According to MACE-MPA-0 (machine-learned potential), tetragonal TiMnS8 in P422 has a formation enthalpy of -0.32 eV atom⁻¹.
At the SevenNet-l3i5 (machine-learned potential) level, cubic HfZrW4 in F-43m shows a formation enthalpy of -0.18 eV atom⁻¹.
According to PET-OMat-S+D3(BJ) (machine-learned potential), rhombohedral Na2LiAu3C6 in R32 has a formation enthalpy of 0.29 eV atom⁻¹.
At the DFT-LDA level, orthorhombic CaMg2Co in Cmcm (remark: doubtful: it includes the strain energy of another functional's geometry) shows a formation enthalpy of 0.10 eV atom⁻¹.
At the DFT-LDA level, HfZrSnS3Se3 in Cm (remark: doubtful: it includes the strain energy of another functional's geometry) shows a formation enthalpy of -1.11 eV atom⁻¹.
At the PBEsol+D3(BJ) level, tetragonal LuBiK2F8 in P4/mmm (remark: doubtful: it includes the strain energy of another functional's geometry) shows a formation enthalpy of -3.38 eV atom⁻¹.
According to DFT (PBEsol), orthorhombic Cd3STe2 in Imm2 has a formation enthalpy of -0.44 eV atom⁻¹.
At the MACE-MPA-0 (machine-learned potential) level, rhombohedral HgCdZn5O7 in R3m shows a formation enthalpy of -1.29 eV atom⁻¹.
At the r2SCAN+D3(BJ) level, monoclinic SnZrSe2Te2 in Cm shows a formation enthalpy of -0.76 eV atom⁻¹.
According to DFT (PBEsol), hexagonal LaNiAl in P-62m has a formation enthalpy of -0.51 eV atom⁻¹.
According to r2SCAN meta-GGA, tetragonal EuLi4P3 in P4/mmm has a formation enthalpy of -0.93 eV atom⁻¹.
According to DFT-LDA, tetragonal Ti2FeNi9 in P4/mmm (remark: doubtful: it includes the strain energy of another functional's geometry) has a formation enthalpy of -0.36 eV atom⁻¹.